DFT results

Hf4Se (space group P2/c) | r2SCAN meta-GGA | bulk modulus 105 GPa